First-principles data

An O atom (bonded to 2 In and 1 Ga; 2.79 Å from the defect) at interstitial H (charge +1; as a hydroxyl; nearest metals Ga at 2.4 Å, Ga at 2.6 Å, Zn at 2.7 Å, Zn at 2.9 Å and In at 3.2 Å) in InGaZnO4 in a low-density amorphous state at 4.75 g/cm³ was studied in DFT (r2SCAN) (remark: not checked against measurements; a learned potential made the glass; without the cell's charged background, about 0.2 eV higher per unit of positive charge; with the core hole its sign may differ), where its initial-state O 1s binding-energy shift (relative to its element's mean in the defect-free film) equals -0.01 eV and its initial-state O 1s binding-energy shift (relative to the same atom without the defect) equals 0.19 eV.